DFT results

the oxygen vacancy after H addition in the near-interface region of Al2O3 (amorphous) on In2O3(001) (bixbyite) (distance to interface 1: 7.3 Å, bixbyite In2O3 side) was studied in HSE06 (remark: one site in one model; not checked against measurements), where its binding energy (positive if bound) relative to interstitial H 7.3 Å into the bixbyite In2O3 (Fermi level at the CBM of bixbyite In2O3) equals 0.35 eV.

Within r2SCAN with a full core hole, an O atom (neighbours Zn at 2.00 Å (which has 4 O), Zn at 2.00 Å (4 O), Zn at 2.06 Å (4 O), Zn at 2.15 Å (4 O), Zn at 2.31 Å (4 O)) in low-density a-InGaZnO4 (ρ = 5.53 g/cm³) (quenched, defect-free, sample ID 4, 1 eV broadening applied, energy calibrant: measured ZnO peak) (remark: such values missed their lab check; a learned potential made the glass) is found to have an onset energy of the oxygen K-edge NEXAFS spectrum at the 0.25 Mb level of 532.28 eV, a centroid energy of the O K-edge absorption spectrum between 528 and 548 eV of 538.32 eV, a location of the 1st of 3 maxima in the O K-edge absorption cross-section of 534.2 eV, a photon energy of O K-edge absorption peak 2 of 3 of 536.4 eV and an energy position of peak 3 of 3 in the O K-edge absorption spectrum of 538.7 eV.

An In atom (bonded to 6 O; 3.39 Å from the defect) at an O vacancy (charge +2; the missing O was bonded to 2 In and 2 Ga; nearest metals Ga at 2.3 Å, In at 2.3 Å, Ga at 2.6 Å, In at 2.6 Å and In at 3.4 Å) in amorphous phase of In-Ga-Zn-O with 4:2:3 cation stoichiometry was studied in HSE06 on r2SCAN geometries (remark: such values missed their lab check, which had only other elements; a learned potential made the glass), where its ¹¹⁵In NQCC (C_Q) equals 242 MHz.

a rearranged model of free-OH-bearing amorphous SiO2 with HF adsorbed at an areal density of 4.1 nm⁻² (1.45 nm² slab cell) was studied in r2SCAN+rVV10 (remark: a rebuilt layer, which a real surface needn't reach; from a provisional projection; one patch of a glass that a learned potential made), where its mean ICOHP in the starting surface of the silicon–oxygen back bonds that remain intact, surface Si subsequently bonded to 1 added F equals -8.65 eV and its ICOHP_avg,after of retained Si–O back bonds for surface Si coordinated by 1 added F equals -9.11 eV.

Within r2SCAN+rVV10, a C atom (in C14H17Ru; bonded to 2 H and 2 C; one of 2 alike) of the adsorbed product of the step Ru(EtCp)2 → C14H17Ru* + H* (Ru(EtCp)2 dissociates at a C-H bond of an ethyl's CH3) on adsorbate-free Ru(0001) (0.99 nm⁻² coverage) (remark: the product may have lower forms) is found to have a d_min(C–H) of 1.09 Å, a max. C-H bond distance of 1.10 Å, a smallest bonded C–C distance of 1.50 Å, a C-C bond length (max) of 1.52 Å and a height h above the top non-H atom of the adsorbate-free slab of 5.6 Å.

The reaction H* → H(g) (desorption of a radical) at a surface C atom on H-covered diamond(111) (in-plane supercell area 0.88 nm²) was studied in ωB97M-V//r2SCAN+rVV10 (remark: not checked against measurements), where its desorption energy, ΔE_des equals 4.68 eV.

Within binary-encounter-Bethe (BEB) theory on Hartree-Fock orbitals with an ωB97M-V threshold, gaseous HfCl2(NEtMe) (name: dichloro(ethylmethylamido)hafnium) (remark: not checked against measurements; Hartree-Fock's electronic state may differ from DFT's) is found to have an electron-impact ionisation rate coefficient for Maxwellian electrons at kT = 2 eV of 8.1e-16 m³/s, an electron-impact ionisation rate coefficient for Maxwellian electrons at kT = 3 eV of 5e-15 m³/s, an electron-impact ionisation rate coefficient for Maxwellian electrons at kT = 5 eV of 2.9e-14 m³/s and an electron-impact ionisation rate coefficient for Maxwellian electrons at kT = 10 eV of 1.4e-13 m³/s.

H on P's site in zinc-blende AlP (F-43m) (neutral, H relaxed off the site, like an interstitial beside a vacancy) was studied in HSE06, where its d(H–Al) for the 2 closest Al neighboring H or its starting site equals 1.81 Å, its spring constant for stretching between hydrogen and each of the 2 closest aluminum atoms adjacent to it or to its initial position equals 1.7 eV/Å², its d(H–P) for the 4 closest P neighboring H or its starting site equals 3.11 Å, its spring constant for stretching between hydrogen and each of the 4 closest phosphorus atoms adjacent to it or to its initial position equals 1.0 eV/Å², its d(H–Al) for the 3rd–4th closest Al atoms among the neighbours of H and of its original site equals 3.17 Å and its k_stretch(H–Al) for the 3rd–4th closest Al to H among those adjacent to it or to its initial site equals 0.2 eV/Å².

gaseous GaH3(NCMe) (name: (acetonitrile)trihydridogallium) was studied in ωB97M-V without VV10//ωB97X-D3(BJ) (remark: not checked against measurements), where its mean electronic polarisability at zero frequency equals 9.83 Å3.

Within PBEsol + Boltzmann transport with a constant mean free path, β-Bi2Rh (r2SCAN-relaxed structure, a < b < c) (remark: the same calculation in r2SCAN missed its lab check; without dispersion, so weakly bound layers or chains may lie too far apart) is found to have an apparent carrier density 1/(e·abs(⟨R_H⟩)) at 295 K of 0.704 ×10²² cm⁻³ and a carrier Hall mobility normalised to a mean free path of 1 nm at 295 K of 1.32 cm² V⁻¹ s⁻¹.

Within r2SCAN+rVV10, FE Hf0.5Zr0.5O2(111) (Pca2_1) between (111)-oriented rhodium plates with no voltage across them (6 cation planes thick, ordered alloy, fcc Rh strained to fit the film, abrupt single-domain model, polarization counted from cubic fluorite, polarized from bottom to top, with one O vacancy just above cation plane 1 from the bottom (by its place in the cubic fluorite), on a site that is fourfold in the bulk, one per 45 Å², neutral cell) (remark: not checked against measurements) is found to have a minimum vacancy–zirconium separation after structural relaxation of 2.19 Å, a minimum vacancy–oxygen separation after structural relaxation of 1.96 Å and a minimum vacancy–hafnium separation after structural relaxation of 2.33 Å.

Within PBEsol, CrB-type strontium monosilicide (r²SCAN geometry, c < a < b setting) is found to have a ballistic conductance per unit area across the (111) plane of 0.237 ×10¹⁵ S/m².

Within rev-vdW-DF2, CH3* on Si/Ti-terminated Ti5Si3(0001) (slab cell with a surface area of 1.44 nm²) is found to have a Φ at 2.8 adsorbates per nm² of 4.04 eV, a Φ at 4.2 adsorbates per nm² of 4.00 eV, a layer-averaged Bader charge of the adsorbates at a surface density of 4.2 nm⁻² of -0.66 e, a Φ at 9.7 adsorbates per nm² of 3.93 eV and a layer-averaged Bader charge of the adsorbates at a surface density of 9.7 nm⁻² of -0.62 e.

Within ωB97M-V//ωB97X-D3(BJ), the gas-phase dissociation MgCl(SH)⁺ → MgCl + SH⁺ (remark: not checked against measurements) is found to have an E_diss at 0 K of 4.36 eV.

Within r2SCAN, an In atom (neighbours O at 2.07, 2.12, 2.24, 2.25, 2.28 and 2.34 Å; nearest metal Zn at 3.00 Å; 3.44 Å from the defect) at interstitial H (charge 0; as H on metal; nearest metals Zn at 1.7 Å, Zn at 1.7 Å, Zn at 2.6 Å, Zn at 2.8 Å and Zn at 3.1 Å) in amorphous phase of In-Ga-Zn-O with 2:1:3 cation stoichiometry (remark: a learned potential made the glass; this form is never the stable one in HSE06) is found to have an integrated s spin density within the atom's PAW sphere of -0.001 electrons, a p spin population ρ_p inside the atom's PAW sphere of -0.001 electrons and a d contribution to the atomic spin moment inside the PAW sphere of 0.000 electrons.

AlCl3 adsorbed on Ge(100)-(2×1), with one Cl on each dimer atom (coverage 0.78 per nm², intact) was studied in r2SCAN+rVV10 (remark: not checked against measurements), where its adsorption energy relative to ½ Al2Cl6 equals -0.12 eV.